DFT results

With HISS, we obtain for full-Heusler LiRhGa2 a N(E) within ~0.4 eV of E_F of 0.287 states/eV per atom.
With PBEsol, we obtain for a neutral N interstitial (N_i) in cubic trihafnium tetranitride (I-43d) (28-atom cell, N-rich) an E_form of 4.2 eV.
Calculations on a neutral Se-on-Sn antisite (Se_Sn) in a sheet of Sn2TeSe6 (27-atom cell) with HSE06 (remark: doubtful) yield an E_vac − E_VBM of 5.9 eV.
Calculations on a two-dimensional crystal of rhombohedral Lu2PbCl2 (R-3m) (1 layer) with r2SCAN+rVV10 yield a cleaving energy of 0.2 J m-2.